Computed values

Task: estimate the r2SCAN+rVV10 result for Y at the Mg position (Y_{Mg}) in MgVO2 [C2/m, monoclinic] (1-in-8 replacement).
Answer: net spin moment of the cell 0.917 μB and largest spin moment on one atom 2.295 μB

Q: What does DFT (PBEsol) give for Sb substituting for Te in NaInSeTe [Cc] (1 in 8)?
A: The net spin moment of the cell is 1 μB and the largest spin moment on one atom is 0.320 μB.

Task: estimate the DFT-LDA result for Ir substituting for Ga in β-GaSe [P63/mmc] (1 in 16).
Answer: net spin moment of the cell 0.000 μB and largest spin moment on one atom 0.000 μB

Task: estimate the r2SCAN+rVV10 result for P at the O position (P_{O}) (site 3 of 4) in TiVO4 [P-1, triclinic] (1-in-24 replacement).
Answer: net spin moment of the cell 5 μB and largest spin moment on one atom 0.787 μB

Q: What does DFT (r2SCAN) give for a neutral Al-site vacancy (V_{Al}) (site 2 of 2) in BeAl2Te4 [I-4, tetragonal] (35 atoms/cell)?
A: The net spin moment of the cell is 1 μB and the largest spin moment on one atom is 0.116 μB.

Task: estimate the DFT (r2SCAN) result for Hf at the Zn position (Hf_{Zn}) in wurtzite ZnTe (1-in-18 replacement).
Answer: net spin moment of the cell 2 μB and largest spin moment on one atom 1.016 μB

Task: estimate the Hartree-Fock result for a neutral H-site vacancy (V_{H}) (site 4 of 4) in ZnN2H4Te [P21, monoclinic] (32 atoms/cell).
Answer: net spin moment of the cell 1 μB

Task: estimate the DFT (r2SCAN) result for Hf at the Sc position (Hf_{Sc}) in Lu2ScAlO6 [R3, rhombohedral] (1-in-4 replacement).
Answer: net spin moment of the cell 1 μB and largest spin moment on one atom 0.106 μB